{"formula": "3C-SiC", "sg": "F-43m", "case": "Fe on Si's site, 3C polytype, charge -1, spin 5/2, about Td symmetry, nucleus: C with 4 Si at 1.87 to 1.89 Å, 4.77 Å from the atom with the most spin, mean of 12 alike", "xc": "HSE", "isotropic ¹³C hyperfine coupling constant [MHz]": 2.04, "b(¹³C) (where A∥ = a + 2b) [MHz]": 0.42, "net unpaired spin inside the atomic Voronoi polyhedron [electrons]": 0.013, "atomic s spin population ρs (PAW sphere) [electrons]": 0.002, "p-orbital spin population in the atom's PAW sphere [electrons]": 0.007}